Computed values

With r2SCAN-D4//ωB97X-D3(BJ), we obtain for gaseous Hf(OH) (name: hydroxohafnium) (remark: not checked against measurements; not a one-electron transition, so may not be a spectrum's first strong band; more diffuse functions might bind the anion more; the ion is at best metastable) a vertical detachment energy of the anion of 0.28 eV.

With PBE0-D3(BJ)//ωB97X-D3(BJ), we obtain for gaseous TaHF2 (name: difluorohydridotantalum) (remark: not checked against measurements) a vertical detachment energy of the anion of 0.81 eV.

Calculations on gaseous HfMeF (name: fluoro(methyl)hafnium) with B2GP-PLYP-D3(BJ)//ωB97X-D3(BJ) (remark: not checked against measurements) yield a vertical detachment energy of the anion of 0.66 eV.

With B2GP-PLYP-D3(BJ)//ωB97X-D3(BJ), we obtain for gaseous SrI (name: strontium monoiodide) (remark: not checked against measurements; probably a little low, as the bonds to iodine come out too short) a vertical detachment energy of the anion of 1.19 eV.